Calculated properties

Formula	Space group	System	Method	Remark	Result
body-centered tetragonal In	-	Ga$_{\mathrm{In}}$, on 1 of 32 sublattice sites	DFT (PBEsol)	-	average DOS within approximately ±0.4 eV of the Fermi level 0.414 states/eV per atom
Al7 Co1	#10	Cu$_{\mathrm{Al}}$ (site 2 of 5), on 1 of 28 sublattice sites	r2SCAN meta-GGA	-	average DOS within approximately ±0.4 eV of the Fermi level 0.425 states/eV per atom
Nb5Ru	C2/m	-	DFT (PBEsol)	-	average DOS within approximately ±0.4 eV of the Fermi level 0.815 states/eV per atom
hR24-WB$_3$	#166	P$_{\mathrm{B}}$, on 1 of 24 sublattice sites	HSE06 hybrid DFT	-	average DOS within approximately ±0.4 eV of the Fermi level 0.117 states/eV per atom
B1 Hf3 Ni2 Rh3	#189	neutral Ni$_{\mathrm{Hf}}$, 27-atom supercell	r2SCAN+rVV10	-	average DOS within approximately ±0.4 eV of the Fermi level 0.459 states/eV per atom
Ag1 Al2 Ni3	#123	-	WC	-	average DOS within approximately ±0.4 eV of the Fermi level 0.475 states/eV per atom
Ag2 Ca3 Zn1	#65	neutral V$_{\mathrm{Ag}}$, 24-atom supercell	HSE06 hybrid DFT	-	average DOS within approximately ±0.4 eV of the Fermi level 0.623 states/eV per atom
LaAuBi2	P4/nmm	Ni substituting for Au, 1 in 8	r2SCAN meta-GGA	-	average DOS within approximately ±0.4 eV of the Fermi level 0.434 states/eV per atom
PtSnTa2Se8	P3m1	-	OFR2	-	average DOS within approximately ±0.4 eV of the Fermi level 0.326 states/eV per atom
Ag1 Cu1 Ir3 Ru5	#156	Pd$_{\mathrm{Ir}}$ (site 1 of 3), 16.7% Pd doping	AM05	-	average DOS within approximately ±0.4 eV of the Fermi level 1.059 states/eV per atom; near-E$_F$ spin polarization 0.22 %; total magnetization of the cell 0.841 Bohr magnetons; maximum local spin moment 0.407 Bohr magnetons
P2 Sb1 Sr4	#122	In$_{\mathrm{Sb}}$, on 1 of 4 sublattice sites	MS1	-	average DOS within approximately ±0.4 eV of the Fermi level 0.300 states/eV per atom
Cd3 Ga5 Mg1	#42	-	r2SCAN meta-GGA	-	average DOS within approximately ±0.4 eV of the Fermi level 0.366 states/eV per atom; maximum zone-centre vibrational frequency of the computational cell 199.8 1/cm; formation energy referenced to the I4/mmm phases of MgCd$_8$ and MgGa$_8$ 28.64 meV/atom
YIrSi3	I4mm	Ga substituting for Si (5-fold site), 1 in 15	HSE06 hybrid DFT	-	average DOS within approximately ±0.4 eV of the Fermi level 0.215 states/eV per atom
Ti5Ta3N4	P4mm	-	DFT (PBEsol)	-	average DOS within approximately ±0.4 eV of the Fermi level 0.734 states/eV per atom
Au1 Ba1 Ga1 Zn2	#107	-	r2SCAN+D4	-	average DOS within approximately ±0.4 eV of the Fermi level 0.450 states/eV per atom
C5 Hf4 V1	#166	-	r2SCAN+SOC	-	average DOS within approximately ±0.4 eV of the Fermi level 0.250 states/eV per atom
Al2 C2 Ti3 W1	#156	neutral V$_{\mathrm{C}}$ (next to 6 Ti), 32-atom supercell	DFT (PBEsol)	-	average DOS within approximately ±0.4 eV of the Fermi level 0.484 states/eV per atom
ε-Fe$_3$Ge	-	Ni$_{\mathrm{Ge}}$, on 1 of 6 sublattice sites	BEEF-vdW	-	average DOS within approximately ±0.4 eV of the Fermi level 0.848 states/eV per atom; near-E$_F$ spin polarization -13.04 %; total magnetization of the cell 38.33 Bohr magnetons; maximum local spin moment 2.153 Bohr magnetons
Ni6 Pd1	#139	Au$_{\mathrm{Pd}}$, on 1 of 5 sublattice sites	rMS-RPBEl	-	average DOS within approximately ±0.4 eV of the Fermi level 1.174 states/eV per atom; near-E$_F$ spin polarization -69.89 %; total magnetization of the cell 22.61 Bohr magnetons; maximum local spin moment 0.779 Bohr magnetons
B1 Pd2	#58	Au$_{\mathrm{Pd}}$, on 1 of 16 sublattice sites	HSE06 hybrid DFT	-	average DOS within approximately ±0.4 eV of the Fermi level 0.209 states/eV per atom
Cu1 La1 O3	#167	Ra$_{\mathrm{La}}$, 12.5% Ra doping	BEEF-vdW	doubtful	average DOS within approximately ±0.4 eV of the Fermi level 0.302 states/eV per atom
Zr$_3$AlC$_2$ MAX phase	#194	-	DFT-LDA	-	average DOS within approximately ±0.4 eV of the Fermi level 0.325 states/eV per atom
ZrBr2Cl	Amm2	neutral Cl vacancy, 32-atom cell	rev-vdW-DF2	-	average DOS within approximately ±0.4 eV of the Fermi level 0.654 states/eV per atom
LaNiCu11	P-1	neutral Ni-on-Cu antisite (next to 12 Cu, 1 La and 1 Ni), 26-atom cell	DFT (PBEsol)	-	average DOS within approximately ±0.4 eV of the Fermi level 0.416 states/eV per atom
C2 In1 Nb4 O1	#187	neutral V$_{\mathrm{Nb}}$ (6-fold site), 32-atom supercell	r2SCAN meta-GGA	doubtful: the average over energy may be far from the value at the Fermi level itself, and can even change the other way	average DOS within approximately ±0.4 eV of the Fermi level 0.384 states/eV per atom
C2 Mo1 Nb2 Ta1	#156	Si$_{\mathrm{C}}$ (next to 6 Nb), on 1 of 8 sublattice sites	r2SCAN+SOC	-	average DOS within approximately ±0.4 eV of the Fermi level 0.389 states/eV per atom
Mo3 S6 Se2 Sn1	#156	neutral V$_{\mathrm{Mo}}$ (site 3 of 3), 36-atom supercell	r2SCAN meta-GGA	-	average DOS within approximately ±0.4 eV of the Fermi level 0.226 states/eV per atom
Hf1 S2 Sn1 Te2	#164	-	HSE06+D3(BJ)	-	average DOS within approximately ±0.4 eV of the Fermi level 0.154 states/eV per atom
Ni8Al	I4/mmm	neutral Ni vacancy (next to 2 Al and 10 Ni), 27-atom cell	DFT (PBEsol)	-	average DOS within approximately ±0.4 eV of the Fermi level 1.480 states/eV per atom; near-E$_F$ spin polarization -35.58 %; total magnetization of the cell 8.037 Bohr magnetons; maximum local spin moment 0.471 Bohr magnetons
Ca1 Fe2 La1 O6	#31	-	BEEF-vdW	-	average DOS within approximately ±0.4 eV of the Fermi level 0.496 states/eV per atom; near-E$_F$ spin polarization -57.00 %; maximum local spin moment 2.888 Bohr magnetons
monteponite (CdO)	-	-	DFT-LDA	-	average DOS within approximately ±0.4 eV of the Fermi level 0.312 states/eV per atom
TaRuRhGa	I-4m2	Zn substituting for Ga, 1 in 8	DFT (PBEsol)	-	average DOS within approximately ±0.4 eV of the Fermi level 0.331 states/eV per atom